According to r2SCAN+U, CaZnVF6 [P-31c] has a B0 of 82 GPa.
When CsSb (P212121) is measured, the band gap is 0.8 eV. At the r2SCAN with spin–orbit coupling level, CsSb [P2_12_12_1] shows a r²SCAN bandgap including SOC of 0.79 eV.
At the r2SCAN+rVV10 level, Cs5H3Br2 [C2/m] shows a hole eff. mass (9° from bc-plane normal) of 4.1 m_e and a hole effective mass along the b axis of 4.4 m_e.
At the HSE06 level, CeHf7O16 [P-1] shows a calculated bandgap of 3.8 eV.
According to r2SCAN, Sc2Pd5Pt [Pbam] has a density of electronic states at εF of 0.65 per eV per atom.
At the r2SCAN level, Sr2Cu4Sb3As [P-4m2] shows an imaginary part of the dielectric constant due to interband transitions at 3 eV of 16 and an imaginary part of the dielectric constant due to interband transitions at 5 eV of 7.8.
At the r2SCAN+rVV10 shifted to the HSE06 gap level, Sr2SnI6 [C2/m] shows an index of refraction at 589 nm for light polarized 34° from the c-axis of 2.20, a refractive index at 589 nm in a direction 42° from the a axis of 2.23 and an index of refraction for b-polarized light (589 nm) of 2.26.
At the r2SCAN level, stillwellite-type SrBPO5 shows a mean atoms-in-molecules (AIM) charge on Sr of 1.72 e, a mean atoms-in-molecules (AIM) charge on B of 2.45 e, a mean atoms-in-molecules (AIM) charge on P of 3.88 e and a mean atoms-in-molecules (AIM) charge on O of -1.61 e.
According to r2SCAN, MnPt12Sn3 [P4/mmm] has a shear modulus of 71.1 GPa, a modulus of elasticity of 193 GPa, a ν of 0.36, a mass per unit volume of 17.9 g/cm^3, a hydrostatic bulk modulus of 222 GPa and a universal anisotropy factor AU of 0.14.
At the r2SCAN level, SrCuGe [P-6m2] shows a Vzz at the Sr nucleus of -4.12 ×10²¹ V/m², an electric field gradient asymmetry η at the strontium nucleus of 0.00, a magnitude of the Sr quadrupole coupling constant of 30.4 MHz, a max. NQR freq. (Sr) of 5.06 MHz, a Vzz at the Cu nucleus of 4.02 ×10²¹ V/m² and an electric field gradient asymmetry η at the copper nucleus of 0.00.
According to r2SCAN, AgAlSnS4 [I-4] has an elastic constant C16 of -0.2 GPa.
According to r2SCAN, YNiAl [Pnma] has a R(450 nm) of 53 %, a R(550 nm) of 56 %, a R(633 nm) of 58 % and a R(650 nm) of 57 %.